[ωB97X-D3(BJ)] gaseous MnCp(CO)(N2)⁻, doublet, anion of: carbonyl(cyclopentadienyl)(dinitrogen)manganese: minimum center–ligand bond length r(Mn–C) = 1.766 Å, longest Mn–C distance from the central atom to a ligand = 2.238 Å, distance from central Mn to ligand N = 1.815 Å, C–Mn–Ct angle (Ct = cyclopentadienyl centroid) = 135 degrees, carbon–manganese–nitrogen angle = 93 degrees, angle at Mn between the Cp ring center and N = 132 degrees